zincblende silicon carbide, Na-on-C substitution, q = +2, S = 1/2, Na displaced from the lattice site
functional: r²SCAN
shortest Na–Si distance among the neighbors of Na and of its initial site: 2.27 Å
distance r(Na–Si) to the 2nd nearest of the Si atoms adjacent to Na or to its site before relaxation: 2.32 Å
distance r(Na–C) to the 2 nearest C atoms adjacent to Na or to its site before relaxation: 2.49 Å
interatomic distance between Na and the 3rd through 4th nearest of the silicon atoms neighboring it or its unrelaxed position: 2.64 Å